We ran r2SCAN on HSE06 geometries on Sc_i in silicon-I (charge +2, spin 1/2, about C3v symmetry, nucleus: Si with 4 Si at 2.34 to 2.48 Å and 1 Sc at 2.83 Å, 2.83 Å from the atom with the most spin, mean of 3 alike) and found that its Voronoi spin population of the atom is 0.069 electrons.